With DFT-r2SCAN, we obtain for K2MgSiTe4 in I-42m a total magnetic moment per atom of 0.0 Bohr magnetons per atom.
Calculations on P2O3 in P-1 with HSE06+D3 yield a total magnetic moment per atom of 0.0 Bohr magnetons per atom.